compound  space group  case  theory  remark  surface energy γ [J/m2]
Fr3As  P63/mmc  (0001) surface, 11.3 Å film  r2SCAN+D3(BJ)+SOC  doubtful: it includes the strain energy of another functional's geometry  0.2